* •Si≡O3 defect near the SiO₂/Si(110) interface, 4.3 Å into the amorphous SiO2 from interface 2, total charge 0, reaction: Si• + HF → Si-F + H: r2SCAN + transition-state theory with a kT/h prefactor (remark: one path at one site in one model; the released atom ends up bonded, not free; may include a change elsewhere in the stack; the reactants have a lower arrangement; not checked against measurements) log10 of the zero-point-corrected forward rate per second (at 125 °C) 10.0, log10 of the zero-point-corrected forward rate per second (at 400 °C) 11.4